| formula | symmetry | functional | density of electronic states at ε_F [per eV per atom] |
|---|---|---|---|
| La3MgN | Pmmm | r²SCAN+rVV10 | 0.98 |